{"compound": "W₂Mn₃Co", "space_group": "R3̄m, #166", "system": "in the Nb₂Mn₃Co lattice", "method": "LDA", "DOS near E_F (about ±0.2 eV) [states/eV per atom]": 1.111}
{"compound": "urea phase IV (CH₄N₂O)", "system": "under 1 GPa pressure", "method": "rVV10", "remark": "without LO-TO splitting", "highest optical phonon frequency at Γ [cm-1]": 3479}
{"compound": "Sr₃TiPbO₇", "space_group": "I4mm, #107", "method": "r2SCAN", "hole conductivity effective mass (directional harmonic mean) [m0]": 0.574}
{"compound": "MoVPt2Se8", "space_group": "P2/m", "method": "SevenNet-l3i5 (machine-learned potential)", "remark": "doubtful: it includes the strain energy of another functional's geometry", "enthalpy of formation [eV per atom]": -0.40}
{"compound": "CsPbBr₃", "space_group": "P4/mbm, #127", "system": "uniaxially strained by -3% along [001], zero transverse strain", "method": "HSE06", "computed energy band gap [eV]": 2.47}
{"compound": "Sr₂BiTaO₆", "space_group": "Fm3̄m, #225", "method": "AM05", "atomic volume [Å^3/atom]": 15.5}
{"compound": "Zn₆S₂Se₃Te", "space_group": "Pm, #6", "method": "HSE06@PBE", "computed minimum direct band gap [eV]": 1.844}
{"compound": "Ag₂Bi₂O₂SSe", "space_group": "P4mm, #99", "method": "SevenNet-l3i5+D3(BJ) (machine-learned potential)", "remark": "without LO-TO splitting", "highest optical phonon frequency at Γ [cm-1]": 441}
{"compound": "Sr₂ZnO₂I₂", "space_group": "C2/m, #12", "method": "MACE-MPA-0 (machine-learned potential)", "enthalpy of formation [eV per atom]": -2.11}
{"compound": "LaBaO2Br", "space_group": "I4mm", "method": "PBEsol", "C11 [GPa]": 94.46, "C12 [GPa]": 28.85, "C13 [GPa]": 16.96, "C33 [GPa]": 45.76, "C44 [GPa]": 0.18}
{"compound": "PbSnTe₂", "space_group": "P4/mmm, #123", "system": "-1.5% (001) biaxial strain", "method": "PBEsol", "total energy per atom referenced to zero strain [meV per atom]": 6.504, "average in-plane stress (σ_xx + σ_yy)/2 (tensile > 0) [GPa]": -2.238}
{"compound": "Sb₄N₆Se", "space_group": "Pnnm, #58", "method": "r2SCAN", "transverse elastic wave velocity in the polycrystal [km s⁻¹]": 1.887, "Debye temperature from elastic constants [K]": 226.3}
{"compound": "Ru3Co2Rh3", "space_group": "Pmm2", "system": "+1.5% shear strain between [010] and [001]", "method": "PBEsol", "computed energy band gap [eV]": 0.00}
{"compound": "Gd₂Ag₂In", "space_group": "P4/mbm, #127", "system": "in the Gd₂Ni₂In lattice", "method": "PBEsol", "B_0 [GPa]": 161}
{"compound": "Sr₃Zn₄Si₂", "space_group": "C2/m, #12", "system": "under 6 GPa pressure", "method": "r2SCAN", "a-axis lattice constant [Å]": 11.14, "unit cell dimension b [Å]": 4.237, "lattice constant c [Å]": 8.532, "density [g/cm3]": 4.927, "average nearest-neighbor distance [Å]": 2.689, "smallest first-neighbour distance of silicon [Å]": 2.431}
{"compound": "MgCl₂", "system": "2D slab, biaxial in-plane strain ε = +1%", "method": "LDA", "ionization potential (IP) [eV]": 8.39}